First-principles data

When a sheet of SnGeSe2 [Pmc21] (1 layer) is calculated with r²SCAN+rVV10 (remark: doubtful), the E_vac − E_CBM is 3.6 eV.
We ran GGA-PBE on a (100)-oriented TiWO₅ surface [Pmn2₁, no. 31] (7.6 Å film) and found that its E_vac − E_CBM is 4.7 eV.
When a freestanding sheet of HfSSe [P3m1, no. 156] (2 layers) is calculated with HSE (remark: doubtful), the E_vac − E_CBM is 4.8 eV.
We ran DFT-LDA on the (100) surface of Pb2Si3C5 [C2] (15.0 Å film) and found that its E_vac − E_CBM is 3.4 eV.
When a (010)-oriented monoclinic dicopper tin trisulfide surface (5.7 Å film) is calculated with SCAN, the E_vac − E_CBM is 5.0 eV.
We ran rev-vdW-DF2 on a freestanding sheet of MoSeTe [C2/m, no. 12] (2 layers) and found that its E_vac − E_CBM is 4.2 eV.
We ran r²SCAN+D3(BJ) on a freestanding sheet of cadmium chloride [R-3m, no. 166] (5 layers) and found that its E_vac − E_CBM is 4.2 eV.
We ran WC on a (11-20)-oriented In₂GaAs₂Sb surface [P3m1, no. 156] (4.3 Å film) and found that its E_vac − E_CBM is 3.6 eV.
We ran GGA-PBE on a (11-20)-oriented aluminum monoxycarbide surface [P-6m2, no. 187] (5.1 Å film) and found that its E_vac − E_CBM is 3.0 eV.
When a freestanding sheet of SnGeSSe [Pmc2₁, no. 26] (1 layer) is calculated with HSE06@PBE (remark: doubtful), the E_vac − E_CBM is 3.6 eV.
When the (11-20) surface of MgZn3S2Se2 [P3m1] (9.8 Å film) is calculated with TPSS, the E_vac − E_CBM is 3.3 eV.
When a (0001)-oriented α-quartz silica surface (9.1 Å film) is calculated with r²SCAN, the E_vac − E_CBM is 4.3 eV. As measured, SiO2 (amorphous) has an electron affinity of 0.9 eV (298 K).
We ran GGA-PBEsol on the (100) surface of θ-Al2O3 [C2/m] (11.5 Å film) and found that its E_vac − E_CBM is 2.6 eV. In the lab, Al2O3 (amorphous) shows an electron affinity of 3 eV.
When the (100) surface of SiGe [Pnma] (13.1 Å film, hydrogen-capped) is calculated with GGA-PBE, the E_vac − E_CBM is 3.9 eV.
We ran DFT-LDA on the (11-20) surface of Pb2SSe [P3m1] (6.3 Å film) and found that its E_vac − E_CBM is 4.4 eV.
We ran GGA-PBEsol on a (010)-oriented Ba₂LaNbO₆ surface [C2/m, no. 12] (12.1 Å film) and found that its E_vac − E_CBM is 2.4 eV.
When a (110)-oriented double perovskite Cs₂AgInF₆ surface (12.7 Å film) is calculated with GGA-PBEsol, the E_vac − E_CBM is 3.9 eV.
When a (11-20)-oriented In₂AlSb₂As surface [P3m1, no. 156] (11.1 Å film) is calculated with GGA-PBEsol, the E_vac − E_CBM is 4.1 eV.
When a (10-10)-oriented wurtzite zinc sulfide surface (13.1 Å film) is calculated with HSE06@PBE, the E_vac − E_CBM is 3.3 eV. In the lab, ZnS (phase not stated) shows an electron affinity of 3.9 eV (300 K).
We ran DFT-LDA on a (110)-oriented zinc-blende aluminum phosphide surface (7.8 Å film) and found that its E_vac − E_CBM is 4.6 eV.
When a (010)-oriented SnGe₄Se₂Te₃ surface [Cm, no. 8] (4.1 Å film) is calculated with GGA-PBEsol, the E_vac − E_CBM is 4.0 eV.
When a (100)-oriented Li₂ScInO₄ surface [I-4m2, no. 119] (10.6 Å film) is calculated with GGA-PBE, the E_vac − E_CBM is 2.6 eV.
When a (100)-oriented RbAuS surface [Cmcm, no. 63] (16.5 Å film) is calculated with HSE, the E_vac − E_CBM is 2.0 eV.
We ran GGA-PBEsol on a (010)-oriented Al₃PAsSb surface [Cm, no. 8] (8.2 Å film) and found that its E_vac − E_CBM is 4.3 eV.
When the (11-20) surface of In4AlP2As3 [R3m] (6.4 Å film) is calculated with r²SCAN, the E_vac − E_CBM is 4.5 eV.
We ran BLYP on a (110)-oriented chalcopyrite BeSnP₂ surface (9.5 Å film) and found that its E_vac − E_CBM is 4.5 eV.
We ran DFT-LDA on a (100)-oriented β-NaFeO2-type zinc germanium nitride surface (5.4 Å film) and found that its E_vac − E_CBM is 4.2 eV.
When a (11-20)-oriented B₂NP surface [R3m, no. 160] (5.8 Å film) is calculated with HSE, the E_vac − E_CBM is 3.8 eV.
When a (10-10)-oriented Al₅GaN₆ surface [P31m, no. 157] (14.1 Å film) is calculated with PBE+D3, the E_vac − E_CBM is 2.9 eV.
We ran DFT-LDA on a sheet of α-PbO [P4/nmm] (3 layers) and found that its E_vac − E_CBM is 2.8 eV.
When a freestanding sheet of boron nitride [P-6m2, no. 187] (3 layers) is calculated with r²SCAN, the E_vac − E_CBM is 1.0 eV. As measured, BN (cubic, F-43m) has an electron affinity of -0.3 eV.
We ran GGA-PBE on a (10-11)-oriented film of CaZn₂Sb₂ (about 14 Å thick, with Mg for the outermost Zn) and found that its E_vac − E_CBM is 3.0 eV.